Compound; Symmetry; System; Functional; Remark; Result; observed
Ni3Ir4; I4/mmm; -; DFT-PBEsol; doubtful; DOS within ~0.2 eV of EF 1.366 states/eV per atom; -
V2Se; P4/nmm, no. 129; +1.6% strain applied along the [001] axis; TPSS; -; DOS within ~0.2 eV of EF 0.838 states/eV per atom; -
Sc2LiGa2; P4/mbm, no. 127; -; HISS; -; DOS within ~0.2 eV of EF 0.544 states/eV per atom; -
A15 Nb3Te; -; -; WC; -; DOS within ~0.2 eV of EF 0.540 states/eV per atom; -
Nb8Fe; Fmmm, no. 69; at 4 gigapascals; BLYP; -; DOS within ~0.2 eV of EF 0.949 states/eV per atom; -
TaRh2Al; P4/mmm, no. 123; -2% strain applied along the [110] axis; DFT-r2SCAN; -; "DOS within ~0.2 eV of EF 0.467 states/eV per atom; average electron speed at the Fermi level 6.352 10⁵ m/s; total energy per atom referenced to zero strain 4.251 meV per atom; stress along the uniaxial loading direction (positive for tension) -4.771 GPa"; -
TiNbRu2Co2; Imm2, no. 44; -; DFT-r2SCAN; -; DOS within ~0.2 eV of EF 1.173 states/eV per atom; -
TaCu2; Fd-3m; +1.6% biaxial strain in the (110) plane, other dimensions held; OFR2; -; DOS within ~0.2 eV of EF 1.859 states/eV per atom; -
BaIn6Si2; P4/mmm; -; AM05; -; DOS within ~0.2 eV of EF 0.501 states/eV per atom; -
NaS8; Cm; at 1.5 GPa; DFT-r2SCAN; -; DOS within ~0.2 eV of EF 0.232 states/eV per atom; -
Ga4SbBi3; R3m; +2.25% shear strain between [1-100] and [0001]; DFT-r2SCAN; -; "DOS within ~0.2 eV of EF 0.050 states/eV per atom; total energy per atom referenced to zero strain 1.148 meV per atom; shearing stress (τ) 0.529 GPa"; -
LaAg2Sn2; I4/mmm, no. 139; -; LAK; -; DOS within ~0.2 eV of EF 0.241 states/eV per atom; -
HfZrPt2Pd4; P4/mmm, no. 123; +1.6% equibiaxial strain in (110); DFT-PBEsol; doubtful: the average over energy may be far from the value at the Fermi level itself, and can even change the other way; DOS within ~0.2 eV of EF 0.264 states/eV per atom; -
Nb2TaSiGe5; C2, no. 5; ε_biax = +2.4% in the (001) plane, all other strains zero; HSE03+SOC; -; DOS within ~0.2 eV of EF 0.337 states/eV per atom; -
Re3Ge; I4/mmm; -; r²SCAN-L; -; "DOS within ~0.2 eV of EF 1.156 states/eV per atom; average electron speed at the Fermi level 3.892 10⁵ m/s"; -
hexagonal FeGe; -; [0001] axis strained by +3%, remaining dimensions unchanged; DFT-PBEsol; -; "DOS within ~0.2 eV of EF 0.763 states/eV per atom; spin polarisation in the vicinity of the Fermi level -52.18 %; maximum local spin moment 1.412 μB; total energy per atom referenced to zero strain 10.59 meV per atom; stress along the uniaxial loading direction (positive for tension) 7.944 GPa"; unstrained FeGe (hexagonal, P6/mmm): ordered moment 1.67 μB (for Fe, 4.2 K)
Ti2Cu2Co2ZnAl; P-4m2, no. 115; -; r²SCAN+rVV10; -; DOS within ~0.2 eV of EF 0.861 states/eV per atom; -
1T-HfTe2; P-3m1; -3.6% biaxial strain in the (0001) plane, other dimensions held; DFT (LDA); -; "DOS within ~0.2 eV of EF 0.342 states/eV per atom; average electron speed at the Fermi level 6.570 10⁵ m/s; total energy per atom referenced to zero strain 25.69 meV per atom; average in-plane normal stress (+ tensile, − compressive) -4.408 GPa"; -
Fe6CoSi; P4/mmm, no. 123; +1.5% equibiaxial strain in (110); OFR2; -; "DOS within ~0.2 eV of EF 0.720 states/eV per atom; spin polarisation in the vicinity of the Fermi level -27.86 %; maximum local spin moment 2.396 μB"; -
ScWMo4; C2/m; -; DFT-PBEsol; -; DOS within ~0.2 eV of EF 0.648 states/eV per atom; -
CoRh4Ni2Cu; P4mm; -; DFT-r2SCAN; -; "DOS within ~0.2 eV of EF 1.006 states/eV per atom; spin polarisation in the vicinity of the Fermi level -45.49 %; maximum local spin moment 2.195 μB"; -
WNi4; I4/m; +3% biaxial strain in the (110) plane; OFR2; -; DOS within ~0.2 eV of EF 0.972 states/eV per atom; -
CaLa3Se4; Cmmm, no. 65; -; DFT-r2SCAN; -; "DOS within ~0.2 eV of EF 0.497 states/eV per atom; modulus of rigidity (Hill average) 35.90 GPa; Hill Young's modulus EH 91.35 GPa; Poisson's ratio (Hill) 0.272; speed of sound (longitudinal, polycrystalline) 4.468 km s⁻¹; transverse elastic wave velocity in the polycrystal 2.500 km s⁻¹"; -
Nb7Pt; I4/mmm, no. 139; lattice fixed to that of V7Pt; SOGGA11; -; DOS within ~0.2 eV of EF 0.674 states/eV per atom; -
TaPd3Si5; Imm2, no. 44; lattice fixed to that of TaNi3Si5; DFT (LDA); -; DOS within ~0.2 eV of EF 0.500 states/eV per atom; -
Ir3Ni3Cu; Cm, no. 8; -; DFT-r2SCAN; -; DOS within ~0.2 eV of EF 1.304 states/eV per atom; -
NiWAs2; P6_3/mmc, no. 194; lattice fixed to that of NiWP2; DFT-HSE06; -; "DOS within ~0.2 eV of EF 0.177 states/eV per atom; modulus of rigidity (Hill average) 132.3 GPa; Hill Young's modulus EH 348.6 GPa; elastic stiffness constant C11 423.9 GPa; elastic stiffness constant C12 235.1 GPa; elastic stiffness constant C13 273.8 GPa"; -
YPd2Mg3; P6/mmm, no. 191; lattice fixed to that of YNi2Mg3; DFT-HSE06; -; DOS within ~0.2 eV of EF 0.438 states/eV per atom; -
PdAuIn; Imma, no. 74; lattice fixed to that of NiAuIn; DFT-PBEsol; doubtful; DOS within ~0.2 eV of EF 0.342 states/eV per atom; -
PdCu2Al3; P4/mmm, no. 123; -; DFT-HSE06; -; DOS within ~0.2 eV of EF 0.170 states/eV per atom; -
Nb5Cr; P4/mmm; -; DFT-PBEsol; -; DOS within ~0.2 eV of EF 1.287 states/eV per atom; -
ZrWS3Se; Pm, no. 6; +4.5% strain applied along the [001] axis; TM; -; DOS within ~0.2 eV of EF 0.655 states/eV per atom; -